First-principles data

| formula | space group | method | result |
|---|---|---|---|
| Ag3Au | Cmmm | DFT-PBE | lattice constant a 5.879 Å; lattice constant b 8.341 Å; lattice constant c 2.908 Å; density 12.13 g/cm³; mean distance to the nearest neighbour 2.908 Å; shortest distance from Ag to its first shell of neighbours 2.908 Å |
| Ti2PbBaO6 | Fm-3m | HSE03 | calculated band gap 2.83 eV |